Calculated properties

a free-standing (111) film of 6 cation layers cut from polar orthorhombic (Pca21) HfO2, polar axis c, 1×2 cell, with 2 × (OH⁻ added on the positive face and H⁺ added on the negative face), doped with 1 Si for Hf per 90 Å² cell, dopants in the outermost cation layer at the polarization's negative face by r2SCAN+rVV10 (remark: this method missed its lab check) → E_seg (vs. middle of the slab, negative = favorable) -1.413 eV per Si
a free-standing (110) film of 6 cation layers cut from rutile (P42/mnm) GeO2, 2×1 cell, bare, doped with 1 Si for Ge per 36 Å² cell, dopants in the second cation layer by one-shot HSE06 on r2SCAN+rVV10 orbitals and geometries (remark: the same calculation in r2SCAN+rVV10 missed its lab check) → E_seg (vs. middle of the slab, negative = favorable) -0.045 eV per Si
freestanding (111)-oriented monoclinic Hf₀.₅Zr₀.₅O₂ (P21/c) thin film with a thickness of 6 cation layers, Hf and Zr in alternate planes, bare, doped with 1 Si for Hf per 49 Å² cell, dopants in the outermost cation layer by LDA on r2SCAN+rVV10 geometries (remark: the same calculation in r2SCAN+rVV10 missed its lab check; includes a lasting rearrangement of the host) → E_seg (vs. middle of the slab, negative = favorable) -1.984 eV per Si